Computed values

Q: What does r²SCAN+rVV10 on rev-vdW-DF2 geometries give for an ordered monolayer of the amine C18H39N (R-NH2 → RNH2*, R = octadecyl) on clean Ta(110) single-crystal surface (remark: this kind of calculation missed its lab check)?
A: The surface density that minimises the energy per adsorbed molecule (3.72, 4.35 and 5.21 compared) is 3.72 molecules/nm².

Task: estimate the r²SCAN+rVV10 on rev-vdW-DF2 geometries result for an ordered monolayer of the alkyne C10H18 (R-C≡CH → RCC* + ½ H2, R = octyl) on bare RuAl(110) (remark: this kind of calculation missed its lab check; r2SCAN+rVV10's magnetism here may be an artefact).
Answer: surface density that minimises the energy per adsorbed molecule (3.19, 3.99 and 5.32 compared) 3.99 molecules/nm²

Q: What does rev-vdW-DF2 give for an ordered monolayer of the alkyne C6H10 (R-C≡CH → RCC* + ½ H2, R = butyl) on clean Ag(111) single-crystal surface (remark: this kind of calculation missed its lab check)?
A: The surface density that minimises the energy per adsorbed molecule (3.97, 4.63 and 5.56 compared) is 3.97 molecules/nm².

Task: estimate the BEEF-vdW on rev-vdW-DF2 geometries result for an ordered monolayer of the carboxylic acid C12H22O2 (R-COOH → RCOO* + ½ H2, R = undec-10-enyl) on clean Au(111) single-crystal surface (remark: this kind of calculation missed its lab check; without the herringbone reconstruction).
Answer: surface density that minimises the energy per adsorbed molecule (3.92, 4.58 and 5.49 compared) 3.92 molecules/nm²

Task: estimate the BEEF-vdW on rev-vdW-DF2 geometries result for an ordered monolayer of the thiol C12H10S (R-SH → RS* + ½ H2, R = biphenyl-4-yl) on bare Ir(111) (remark: this kind of calculation missed its lab check).
Answer: surface density that minimises the energy per adsorbed molecule (3.93, 4.49 and 5.24 compared) 3.93 molecules/nm²

Q: What does rev-vdW-DF2 give for an ordered monolayer of the aminosilane C10H12F5NSi (O-H* + R-SiMe2(NMe2) → O-SiMe2R* + HNMe2, R = pentafluorophenyl) on OH-terminated α-Al2O3(0001) with a bridging OH density of 15.3 nm⁻² (remark: this kind of calculation missed its lab check; at one density or more, includes a rearrangement of the surface)?
A: The surface density that minimises the energy per adsorbed molecule (2.04, 2.56 and 3.41 compared) is 2.04 molecules/nm².

Task: estimate the r²SCAN+rVV10 on rev-vdW-DF2 geometries result for an ordered monolayer of C6H6O (R-OH → RO* + ½ H2, R = phenyl) on bare Pt(111) (remark: this kind of calculation missed its lab check).
Answer: surface density that minimises the energy per adsorbed molecule (3.75, 4.28 and 5 compared) 3.75 molecules/nm²

Q: What does BEEF-vdW on rev-vdW-DF2 geometries give for an ordered monolayer of the phosphonic acid C8H19O3P (R-PO(OH)2 → RPO3H* + H*, R = octyl, H* on a surface anion) on bare tetragonal SrTiO3(001), TiO2-ended (remark: this kind of calculation missed its lab check; at one density or more, a proton has passed between the heads, so the equation gives their average form)?
A: The surface density that minimises the energy per adsorbed molecule (2.2, 3.3 and 4.95 compared) is 3.30 molecules/nm².

Q: What does BEEF-vdW on rev-vdW-DF2 geometries give for an ordered monolayer of the thiol C8H18S (R-SH → RS* + ½ H2, R = octyl) on bare TiN(100) (remark: this kind of calculation missed its lab check)?
A: The surface density that minimises the energy per adsorbed molecule (3.2, 3.74 and 4.48 compared) is 3.20 molecules/nm².

Task: estimate the r²SCAN+rVV10 on rev-vdW-DF2 geometries result for an ordered monolayer of the carboxylic acid C12H25NO2 (R-COOH → RCOO* + H*, R = 11-aminoundecyl, H* on a surface anion) on TiO2(101) (anatase, clean surface) (remark: this kind of calculation missed its lab check).
Answer: surface density that minimises the energy per adsorbed molecule (2.58, 3.45 and 5.17 compared) 2.58 molecules/nm²

Q: What does BEEF-vdW on rev-vdW-DF2 geometries give for an ordered monolayer of the alcohol C12H26O (R-OH → RO* + H*, R = dodecyl, H* on a surface anion) on bare m-ZrO2(001) surface (remark: this kind of calculation missed its lab check; at one density or more, includes a rearrangement of the surface)?
A: The grafting density σ with the lower energy per molecule (tested at 2.48 and 3.73) is 2.48 molecules/nm².

Q: What does optB88-vdW on rev-vdW-DF2 geometries give for an ordered monolayer of the thiol C8H18S (R-SH → RS* + H*, R = octyl, H* on a surface anion) on bare β-Ga2O3(010) (remark: this kind of calculation missed its lab check)?
A: The surface density that minimises the energy per adsorbed molecule (1.46, 2.91 and 4.37 compared) is 1.46 molecules/nm².

Q: What does r²SCAN+rVV10 on rev-vdW-DF2 geometries give for an ordered monolayer of the thiol C18H38S (R-SH → RS* + ½ H2, R = octadecyl) on clean Co(0001) single-crystal surface (remark: this kind of calculation missed its lab check)?
A: The surface density that minimises the energy per adsorbed molecule (3.81, 4.76 and 5.44 compared) is 3.81 molecules/nm².

Q: What does r²SCAN+rVV10 on rev-vdW-DF2 geometries give for an ordered monolayer of the phosphonic acid C6H6F9O3P (R-PO(OH)2 → RPO3H* + ½ H2, R = 1H,1H,2H,2H-perfluorohexyl) on clean Cu(100) single-crystal surface (remark: this kind of calculation missed its lab check)?
A: The surface density that minimises the energy per adsorbed molecule (2.25, 2.63 and 3.16 compared) is 2.63 molecules/nm².